Calculated properties

Crystal	Symmetry	Case	Method	E_form [eV/atom]	observed
paraelectric SbSI	Pnma	-	r²SCAN+rVV10	-0.4	SbSI (phase not stated): formation enthalpy = -25.4 kcal/mol (vapour pressure measurement)
tetragonal MnPd2F6	P4_2/mnm, No. 136	-	r2SCAN meta-GGA	-1.9	-
monoclinic Mn2V5O8	C2/m, No. 12	-	r²SCAN+U	-2.2	-
tetragonal LiMnP	P4/nmm, No. 129	-	r2SCAN meta-GGA	-0.8	-
tetragonal LiCrVF6	P4_2nm, No. 102	-	r²SCAN+rVV10	-3.2	-
rhombohedral PbBi2S4	R-3m, No. 166	-	r2SCAN meta-GGA	-0.5	-
hexagonal Hf3Nb2Ga3B	P6_3/mcm, No. 193	-	r2SCAN meta-GGA	-0.6	-
YZrN	R3m	no spin	rev-vdW-DF2	-1.2	-
cubic LiTiOsSi	F-43m, No. 216	-	DFT (PBE)	-0.5	-
trigonal Sc2Ti2B5C	P3m1, No. 156	-	r2SCAN meta-GGA	-0.9	-
cubic KCrS2	Fd-3m, No. 227	-	DFT (PBE)	-0.9	-
orthorhombic K2FeAs2	Ibam, No. 72	-	r2SCAN meta-GGA	-0.4	-
tetragonal Li5PS	P4/mmm, No. 123	-	r²SCAN+rVV10	-1.1	-
triclinic Na4TaO4Cl	P-1, No. 2	-	DFT (PBE)	-2.1	-
cubic CaPbFe2O6	Fm-3m, No. 225	-	r²SCAN+rVV10	-1.8	-
hexagonal MnMoN2	P6_3/mmc, No. 194	-	r2SCAN meta-GGA	-0.6	-